Calculated properties

r2SCAN with HSE06 band edges run on MgO2 (Pa-3, cubic), O-site F (remark: further charges may be stable) finished: transition level above valence band (0/-1) = 2.65 eV, transition level below conduction band (0/-1) = 3.71 eV
DFT-HSE06 run on alpha-quartz SiO2 (P3221), Mg on Si's site next to Zr on Si's site (remark: Mg_Si–Zr_Si(0) has rearranged away from the named sites; the host may rearrange around Mg_Si–Zr_Si(0)) finished: transition level above valence band (0/-2) = 3.61 eV, transition level below conduction band (0/-2) = 4.17 eV
r2SCAN+rVV10 with HSE06 band edges run on δ-GeS2 (I41/acd), Ga on Ge's site (remark: further charges may be stable) finished: transition level above valence band (0/-1) = 0.97 eV, transition level below conduction band (0/-1) = 2.38 eV
DFT-HSE06 run on Zn3Se2S (Cc, monoclinic), Zn-site Al, 4a (0.0, 0.24, 0.51) finished: transition level above valence band (+1/0) = 2.65 eV, transition level below conduction band (+1/0) = 0.03 eV